DFT results

[HSE06+SOC] BaPb (space group No. 63), holes: Seebeck coefficient at 300 K (doping 1e+18 per cm³) = -6 μV/K, Seebeck coefficient at 300 K (doping 1e+19 per cm³) = -6 μV/K, Seebeck coefficient at 300 K (doping 1e+20 per cm³) = -5 μV/K, Seebeck coefficient at 300 K (doping 1e+21 per cm³) = 1 μV/K
[r2SCAN+SOC] RbSnIO6 (space group No. 182), electrons: Seebeck coefficient at 300 K (doping 1e+18 per cm³) = -430 μV/K, Seebeck coefficient at 300 K (doping 1e+19 per cm³) = -238 μV/K, Seebeck coefficient at 300 K (doping 1e+20 per cm³) = -85 μV/K, Seebeck coefficient at 300 K (doping 1e+21 per cm³) = -23 μV/K
[r2SCAN+SOC] TaRuSb (space group No. 216), holes (remark: The undoped crystal's own electrons and holes change the coefficient by 10 μV/K or more up to 10¹⁹ per cm³ at 900 K, and the second set's often at heavier doping and lower temperature too. Those values hang on the gap, and on giving electrons and holes the same relaxation time. HSE06 gives these bands a gap of 1.27 eV): Seebeck coefficient at 300 K (doping 1e+18 per cm³) = 582 μV/K, Seebeck coefficient at 300 K (doping 1e+19 per cm³) = 385 μV/K, Seebeck coefficient at 300 K (doping 1e+20 per cm³) = 201 μV/K, Seebeck coefficient at 300 K (doping 1e+21 per cm³) = 81 μV/K
[r2SCAN+SOC] BaLa2O4 (space group No. 62), holes (remark: The holes are so heavy that they may hop rather than move in bands, which the calculation assumes): Seebeck coefficient at 300 K (doping 1e+18 per cm³) = 698 μV/K, Seebeck coefficient at 300 K (doping 1e+19 per cm³) = 500 μV/K, Seebeck coefficient at 300 K (doping 1e+20 per cm³) = 304 μV/K, Seebeck coefficient at 300 K (doping 1e+21 per cm³) = 126 μV/K
[HSE06+SOC] AgMg2AlTe4 (space group I-42m), holes: Seebeck coefficient at 300 K (doping 1e+18 per cm³) = 481 μV/K, Seebeck coefficient at 300 K (doping 1e+19 per cm³) = 293 μV/K, Seebeck coefficient at 300 K (doping 1e+20 per cm³) = 144 μV/K, Seebeck coefficient at 300 K (doping 1e+21 per cm³) = 49 μV/K
[HSE06+SOC] Ca2BiO2(AsO4) (space group No. 36), electrons: Seebeck coefficient at 300 K (doping 1e+18 per cm³) = -563 μV/K, Seebeck coefficient at 300 K (doping 1e+19 per cm³) = -367 μV/K, Seebeck coefficient at 300 K (doping 1e+20 per cm³) = -184 μV/K, Seebeck coefficient at 300 K (doping 1e+21 per cm³) = -38 μV/K
[r2SCAN+SOC] AlSiP (space group No. 160), holes: Seebeck coefficient at 300 K (doping 1e+18 per cm³) = 495 μV/K, Seebeck coefficient at 300 K (doping 1e+19 per cm³) = 303 μV/K, Seebeck coefficient at 300 K (doping 1e+20 per cm³) = 135 μV/K, Seebeck coefficient at 300 K (doping 1e+21 per cm³) = 30 μV/K
[r2SCAN+SOC] Y2SnF8 (space group No. 12), electrons: Seebeck coefficient at 300 K (doping 1e+18 per cm³) = -539 μV/K, Seebeck coefficient at 300 K (doping 1e+19 per cm³) = -342 μV/K, Seebeck coefficient at 300 K (doping 1e+20 per cm³) = -160 μV/K, Seebeck coefficient at 300 K (doping 1e+21 per cm³) = -49 μV/K
[HSE06+SOC] Ba4P2O (space group Cmce), holes: Seebeck coefficient at 300 K (doping 1e+18 per cm³) = 563 μV/K, Seebeck coefficient at 300 K (doping 1e+19 per cm³) = 370 μV/K, Seebeck coefficient at 300 K (doping 1e+20 per cm³) = 201 μV/K, Seebeck coefficient at 300 K (doping 1e+21 per cm³) = 74 μV/K
[HSE06+SOC] Ca3SeS2 (space group P-3m1), electrons: Seebeck coefficient at 300 K (doping 1e+18 per cm³) = -494 μV/K, Seebeck coefficient at 300 K (doping 1e+19 per cm³) = -298 μV/K, Seebeck coefficient at 300 K (doping 1e+20 per cm³) = -123 μV/K, Seebeck coefficient at 300 K (doping 1e+21 per cm³) = -31 μV/K
[r2SCAN+SOC] Ca2GeB2O7 (space group No. 113), electrons: Seebeck coefficient at 300 K (doping 1e+18 per cm³) = -429 μV/K, Seebeck coefficient at 300 K (doping 1e+19 per cm³) = -236 μV/K, Seebeck coefficient at 300 K (doping 1e+20 per cm³) = -83 μV/K, Seebeck coefficient at 300 K (doping 1e+21 per cm³) = -23 μV/K
[HSE06+SOC] K2SiP2 (space group No. 72), electrons: Seebeck coefficient at 300 K (doping 1e+18 per cm³) = -521 μV/K, Seebeck coefficient at 300 K (doping 1e+19 per cm³) = -324 μV/K, Seebeck coefficient at 300 K (doping 1e+20 per cm³) = -145 μV/K, Seebeck coefficient at 300 K (doping 1e+21 per cm³) = -44 μV/K
[HSE06+SOC] CdZnSi2P4 (space group No. 82), electrons: Seebeck coefficient at 300 K (doping 1e+18 per cm³) = -404 μV/K, Seebeck coefficient at 300 K (doping 1e+19 per cm³) = -219 μV/K, Seebeck coefficient at 300 K (doping 1e+20 per cm³) = -113 μV/K, Seebeck coefficient at 300 K (doping 1e+21 per cm³) = -35 μV/K
[r2SCAN+SOC] hafnium tungstate (space group No. 198), electrons (remark: The electrons are so heavy that they may hop rather than move in bands, which the calculation assumes): Seebeck coefficient at 300 K (doping 1e+18 per cm³) = -731 μV/K, Seebeck coefficient at 300 K (doping 1e+19 per cm³) = -532 μV/K, Seebeck coefficient at 300 K (doping 1e+20 per cm³) = -334 μV/K, Seebeck coefficient at 300 K (doping 1e+21 per cm³) = -132 μV/K
[r2SCAN+U+SOC] TiGeO3 (space group No. 87), electrons: Seebeck coefficient at 300 K (doping 1e+18 per cm³) = -521 μV/K, Seebeck coefficient at 300 K (doping 1e+19 per cm³) = -325 μV/K, Seebeck coefficient at 300 K (doping 1e+20 per cm³) = -148 μV/K, Seebeck coefficient at 300 K (doping 1e+21 per cm³) = -29 μV/K
[r2SCAN+SOC] lithium zinc phosphate (space group No. 33), holes: Seebeck coefficient at 300 K (doping 1e+18 per cm³) = 733 μV/K, Seebeck coefficient at 300 K (doping 1e+19 per cm³) = 535 μV/K, Seebeck coefficient at 300 K (doping 1e+20 per cm³) = 338 μV/K, Seebeck coefficient at 300 K (doping 1e+21 per cm³) = 154 μV/K